First-principles data

crystal	space group	theory	result
TlSiTe3	C2/m	rVV10	DOS within ~0.2 eV of EF 0.557 states/eV per atom
MnGaAl2	I4/mmm	HISS	DOS within ~0.2 eV of EF 0.352 states/eV per atom; DOS spin polarization near EF -18.56 %; maximum site-projected spin moment 4.219 μB